Computed values

NaLiTi2S4 [P2/m], SL with (m, n) = (1, 1)
functional: r²SCAN
average distance from Na to its 6 nearest neighbors: 2.728 Å
average distance from Li to its 6 nearest neighbors: 2.695 Å